## SrLa4O6 (space group C2/m)
DFT (r2SCAN) results
heat of formation: -3.15 eV atom⁻¹